With AFQMC on cohesion (with the RPA's size correction), we obtain for caesium arsenide (Cmcm) an AFQMC cohesive energy of 1.66 eV atom⁻¹ and a ratio of the correlation contribution to the total cohesive energy of 75 %.
Calculations on lithium magnesium nitride (Pnma) with AFQMC on cohesion (with the RPA's size correction) yield an AFQMC cohesive energy of 3.48 eV atom⁻¹ and a ratio of the correlation contribution to the total cohesive energy of 45 %.
Calculations on Sr2OI2 (Ibam) with AFQMC on cohesion (with the RPA's size correction) yield an AFQMC cohesive energy of 4.21 eV atom⁻¹ and a ratio of the correlation contribution to the total cohesive energy of 31 %.
With AFQMC on cohesion (with the RPA's size correction), we obtain for KAgSe (P4/nmm) an AFQMC cohesive energy of 2.87 eV atom⁻¹ and a ratio of the correlation contribution to the total cohesive energy of 44 %.
Calculations on MgCN3H3 (P6_3/m) with AFQMC on cohesion (with the RPA's size correction) yield an AFQMC cohesive energy of 4.35 eV atom⁻¹ and a ratio of the correlation contribution to the total cohesive energy of 37 %.
Calculations on Be2SiON2 (I-4m2) with AFQMC on cohesion (with the RPA's size correction) yield an AFQMC cohesive energy of 5.95 eV atom⁻¹ and a ratio of the correlation contribution to the total cohesive energy of 30 %.
With AFQMC on cohesion (with the RPA's size correction), we obtain for BaAl2Te4 (P4/nbm) an AFQMC cohesive energy of 3.74 eV atom⁻¹ and a ratio of the correlation contribution to the total cohesive energy of 37 %.
Calculations on rhombohedral aluminium carbide with AFQMC on cohesion (with the RPA's size correction) yield an AFQMC cohesive energy of 5.50 eV atom⁻¹ and a ratio of the correlation contribution to the total cohesive energy of 32 %.
Calculations on CsICl2 (R-3m) with AFQMC on cohesion (with the RPA's size correction) yield an AFQMC cohesive energy of 2.54 eV atom⁻¹ and a ratio of the correlation contribution to the total cohesive energy of 46 %.
Calculations on PbMg(TeO3)2 (R-3) with AFQMC on cohesion (with the RPA's size correction) yield an AFQMC cohesive energy of 3.93 eV atom⁻¹ and a ratio of the correlation contribution to the total cohesive energy of 60 %.
Calculations on Si2(CN2)N2 (Aea2) with AFQMC on cohesion (with the RPA's size correction) yield an AFQMC cohesive energy of 5.93 eV atom⁻¹ and a ratio of the correlation contribution to the total cohesive energy of 37 %.
Calculations on BC2P (I-42d) with AFQMC on cohesion (with the RPA's size correction) yield an AFQMC cohesive energy of 6.29 eV atom⁻¹ and a ratio of the correlation contribution to the total cohesive energy of 33 %.
Calculations on delafossite silver indium oxide with AFQMC on cohesion (with the RPA's size correction) yield an AFQMC cohesive energy of 4.00 eV atom⁻¹ and a ratio of the correlation contribution to the total cohesive energy of 50 %.
Calculations on cubic perovskite caesium calcium fluoride with AFQMC on cohesion (with the RPA's size correction) yield an AFQMC cohesive energy of 4.78 eV atom⁻¹ and a ratio of the correlation contribution to the total cohesive energy of 26 %.
Calculations on NaCaN (F-43m) with AFQMC on cohesion (with the RPA's size correction) yield an AFQMC cohesive energy of 2.98 eV atom⁻¹ and a ratio of the correlation contribution to the total cohesive energy of 58 %.
Calculations on SbAs7 (P1) with AFQMC on cohesion (with the RPA's size correction) yield an AFQMC cohesive energy of 2.88 eV atom⁻¹ and a ratio of the correlation contribution to the total cohesive energy of 82 %.
Calculations on KAlSiO4 (I-4) with AFQMC on cohesion (with the RPA's size correction) yield an AFQMC cohesive energy of 5.93 eV atom⁻¹ and a ratio of the correlation contribution to the total cohesive energy of 29 %.
Calculations on cubic perovskite sodium magnesium trifluoride with AFQMC on cohesion (with the RPA's size correction) yield an AFQMC cohesive energy of 4.59 eV atom⁻¹ and a ratio of the correlation contribution to the total cohesive energy of 25 %.
With AFQMC on cohesion (with the RPA's size correction), we obtain for NaBaBO3 (C2/m) an AFQMC cohesive energy of 5.64 eV atom⁻¹ and a ratio of the correlation contribution to the total cohesive energy of 30 %.
Calculations on MgBe2O3 (Cmc21) with AFQMC on cohesion (with the RPA's size correction) yield an AFQMC cohesive energy of 5.80 eV atom⁻¹ and a ratio of the correlation contribution to the total cohesive energy of 26 %.
With AFQMC on cohesion (with the RPA's size correction), we obtain for rorisite (CaClF) (P4/nmm) an AFQMC cohesive energy of 4.87 eV atom⁻¹ and a ratio of the correlation contribution to the total cohesive energy of 23 %.
With AFQMC on cohesion (with the RPA's size correction), we obtain for antifluorite dipotassium sulfide an AFQMC cohesive energy of 2.84 eV atom⁻¹ and a ratio of the correlation contribution to the total cohesive energy of 35 %. Experimentally, it has a cohesive energy of 2.89 eV per atom (heats of formation).
With AFQMC on cohesion (with the RPA's size correction), we obtain for LiSrN (P42/mmc) an AFQMC cohesive energy of 3.29 eV atom⁻¹ and a ratio of the correlation contribution to the total cohesive energy of 53 %.
With AFQMC on cohesion (with the RPA's size correction), we obtain for dolomite-type MgCd(CO3)2 (R-3) an AFQMC cohesive energy of 5.31 eV atom⁻¹ and a ratio of the correlation contribution to the total cohesive energy of 35 %.
With AFQMC on cohesion (with the RPA's size correction), we obtain for BeB2C2 (Cc) an AFQMC cohesive energy of 6.24 eV atom⁻¹ and a ratio of the correlation contribution to the total cohesive energy of 25 %.
Calculations on TlCu3Se2 (P-3m1) with AFQMC on cohesion (with the RPA's size correction) yield an AFQMC cohesive energy of 3.28 eV atom⁻¹ and a ratio of the correlation contribution to the total cohesive energy of 55 %.
With AFQMC on cohesion (with the RPA's size correction), we obtain for CsRbO (P2_1/m) an AFQMC cohesive energy of 2.51 eV atom⁻¹ and a ratio of the correlation contribution to the total cohesive energy of 67 %.
Calculations on GaAlO3 (R-3) with AFQMC on cohesion (with the RPA's size correction) yield an AFQMC cohesive energy of 5.69 eV atom⁻¹ and a ratio of the correlation contribution to the total cohesive energy of 34 %.
With AFQMC on cohesion (with the RPA's size correction), we obtain for calcium nitride chloride (R-3m) an AFQMC cohesive energy of 4.22 eV atom⁻¹ and a ratio of the correlation contribution to the total cohesive energy of 37 %.
With AFQMC on cohesion (with the RPA's size correction), we obtain for NaAsTeO6 (P312) an AFQMC cohesive energy of 3.97 eV atom⁻¹ and a ratio of the correlation contribution to the total cohesive energy of 59 %.
With AFQMC on cohesion (with the RPA's size correction), we obtain for Li4SiSe4 (I-42m) an AFQMC cohesive energy of 3.56 eV atom⁻¹ and a ratio of the correlation contribution to the total cohesive energy of 35 %.
Calculations on PbFCl-type calcium hydride chloride with AFQMC on cohesion (with the RPA's size correction) yield an AFQMC cohesive energy of 3.59 eV atom⁻¹ and a ratio of the correlation contribution to the total cohesive energy of 24 %.